DFT results

TlAt (Fm-3m)
functional: DFT (PBEsol)
hole mass (harmonic mean over directions): 0.266 m_e
shear modulus (Hill average): 7.31 GPa
Young's modulus (Hill average): 19.32 GPa
elastic constant C11: 47.68 GPa
elastic constant C12: 3.14 GPa

ZrMnGaC (P$\bar{6}$m2, no. 187)
functional: MACE-MPA-0 (machine-learned potential)
bulk modulus: 105 GPa

GaIn$_{3}$P$_{3}$As (Pm, no. 6)
functional: DFT (PBEsol)
mean distance from the In site to its 4 nearest neighbours: 2.553 Å

ordered GeS$_{1.5}$Te$_{0.5}$, 2D form, biaxially strained in plane by -0.8%
functional: r2SCAN meta-GGA
mean distance to the nearest neighbour: 2.451 Å
height between the outermost atoms: 3.832 Å
shortest distance from Te to its first shell of neighbours: 2.747 Å
longest distance from Te to its first shell of neighbours: 2.824 Å